{"compound": "an O vacancy with added H near the interface of amorphous HfO2 on amorphous In3GaZn2O8", "system": "1.2 Å into the amorphous In3GaZn2O8 from interface 1", "method": "r2SCAN meta-GGA", "remark": "one site in one model; the defect moves or rebonds away from this site; a lower structure may be missing; the passivant doesn't stay bonded at the defect; not checked against measurements", "binding energy (positive if bound) relative to interstitial H 6.3 Å into the amorphous In3GaZn2O8, Fermi level at mid-gap of amorphous In3GaZn2O8 [eV]": -1.49, "E_B, positive when bound, relative to interstitial H 6.3 Å deep in amorphous In3GaZn2O8, E_F = E_CBM of amorphous In3GaZn2O8 [eV]": -0.31}